Calculations on Ag2HgMoS4 [No. 121] with r²SCAN yield a net magnetic moment μ of 0.00 μB/atom.
Calculations on BiPtAlSe4 [P4/nmm] with r²SCAN+rVV10 yield a net magnetic moment μ of 0.00 μB/atom.
With r²SCAN, we obtain for SrNi2C2 [No. 139] a net magnetic moment μ of 0.00 μB/atom.
Calculations on U2CoIr3 [P63/mmc] with r²SCAN yield a net magnetic moment μ of 0.32 μB/atom.
With r²SCAN, we obtain for CaSn2P2 [No. 164] a net magnetic moment μ of 0.00 μB/atom.
Calculations on MnAl4 [No. 229] with r²SCAN yield a net magnetic moment μ of 0.00 μB/atom.
With r²SCAN, we obtain for Ti3Nb2Mn5 [P4/mmm] a net magnetic moment μ of 0.24 μB/atom.
Calculations on AgFeBr4 [No. 112] with r²SCAN+U+rVV10 yield a net magnetic moment μ of 0.00 μB/atom.
With r²SCAN, we obtain for Zr4PtGa3 [No. 44] a net magnetic moment μ of 0.00 μB/atom.
With r²SCAN+rVV10, we obtain for CuAl2SbO6 [Pna21] a net magnetic moment μ of 0.00 μB/atom.
Calculations on BiNbSe4 [P3] with r²SCAN+rVV10 (remark: the magnetic order is undecided) yield a net magnetic moment μ of 0.14 μB/atom.
With r²SCAN, we obtain for Ca2Fe3O7 [No. 4] a net magnetic moment μ of 0.00 μB/atom.
With r²SCAN+U, we obtain for Ruddlesden-Popper Sr2MnO4 a net magnetic moment μ of 0.00 μB/atom.
Calculations on Rb2ZnSb2Te5 [P21/m] with HSEsol yield a net magnetic moment μ of 0.00 μB/atom.
With r²SCAN+rVV10, we obtain for GeSbAsSe5 [No. 160] a net magnetic moment μ of 0.00 μB/atom.
With r²SCAN+rVV10, we obtain for YBiIrSe5 [Pmn21] a net magnetic moment μ of 0.00 μB/atom.
Calculations on PtAl4Ge5 [No. 115] with r²SCAN yield a net magnetic moment μ of 0.00 μB/atom.
With r²SCAN+rVV10, we obtain for NaSrCd2GeBi [P-3m1] a net magnetic moment μ of 0.00 μB/atom.
Calculations on Bi3OS2I3 [No. 157] with r²SCAN+rVV10 yield a net magnetic moment μ of 0.00 μB/atom.
Calculations on Fe3Co2Ni [No. 164] with r²SCAN+rVV10 yield a net magnetic moment μ of 2.26 μB/atom.
Calculations on Mg3Ti5N4 [P63/mmc] with r²SCAN yield a net magnetic moment μ of 0.00 μB/atom.
Calculations on Mo3O5 [No. 14] with r²SCAN+U yield a net magnetic moment μ of 0.25 μB/atom.
Calculations on WC-type ReC with r²SCAN yield a net magnetic moment μ of 0.00 μB/atom.
With r²SCAN, we obtain for SrScZrN3 [No. 186] a net magnetic moment μ of 0.00 μB/atom.